Calculated properties

| Formula | Functional | Remark | Transition-state Mo–H bond length for the bond being broken [Å] | ν‡ (magnitude of the imaginary frequency, fixed slab) [1/cm] | net Bader charge on the adsorbate in the activated complex [e] | E_ZPE(TS) − E_ZPE(IS) [eV] |
|---|---|---|---|---|---|---|
| the reaction MoH2Cp2* → MoHCp2* + H* on Mo(111) | rev-vdW-DF2 | it probably has a faster way to split | 2.25 | 363 | -1.53 | -0.05 |
| the reaction MoH2(Cp)* → MoH(Cp)* + H* on Si-terminated Mo3Si(110) | rev-vdW-DF2 | - | 2.50 | 186 | -0.09 | -0.03 |